- intermetallic MoCu3 (P63/mmc): DFT-r2SCAN E_f 0.4 eV atom⁻¹
- MgAlInSnO6 (R3): DFT-HSE06 E_f -2.3 eV atom⁻¹
- intermetallic CeNi (R-3m): RPA@r²SCAN (remark: doubtful: it includes the strain energy of another functional's geometry) E_f 0.1 eV atom⁻¹; vs expt.: CeNi (Cmcm): formation enthalpy -60.6 kJ/mol (298 K, high temperature calorimetry)
- intermetallic VW8 (I4/mmm): PET-OMat-S (machine-learned potential) E_f 0.0 eV atom⁻¹
- ordered CdPbSSe0.5Te0.5 (Amm2): DFT-PBEsol E_f -0.4 eV atom⁻¹
- Pd4Co3Sn2 (C2/m): PET-OMat-S (machine-learned potential) E_f -0.1 eV atom⁻¹
- Sn2Te (Cmcm): DFT-PBEsol E_f -0.1 eV atom⁻¹
- IrGa2Al6 (P-62m): DFT-r2SCAN E_f -0.3 eV atom⁻¹